{"formula": "Zr4NiZn", "sg": "I422", "xc": "r2SCAN", "distance between the nearest nickel and zinc atoms [Å]": 2.55, "distance between the nearest zirconium and zinc atoms [Å]": 2.83}
{"formula": "Cu3SnO4", "sg": "I-42m", "xc": "r²SCAN+U", "distance between the nearest tin and oxygen atoms [Å]": 1.97, "distance between the nearest copper and oxygen atoms [Å]": 2.00}
{"formula": "B1 Bi2 Hf6", "sg": "P-62m", "xc": "r2SCAN", "distance between the nearest hafnium and boron atoms [Å]": 2.53, "distance between the nearest hafnium and bismuth atoms [Å]": 3.01}
{"formula": "Ga3 La2 Ni2 Zn1", "sg": "Cmmm", "xc": "r2SCAN", "distance between the nearest nickel and gallium atoms [Å]": 2.42, "distance between the nearest nickel and zinc atoms [Å]": 2.46, "distance between the nearest lanthanum and gallium atoms [Å]": 3.23}